Compound; Space group; Functional; Spin magnetization [T]
VF4; No. 55; r²SCAN + spin-orbit coupling; 0.19